First-principles data

Cs2RbBr3F6 [C2/m] was studied in r2SCANh, where its energy of mixing from RbBrF2 and CsBrF2 in the R-3m structure equals 0.302 meV/atom.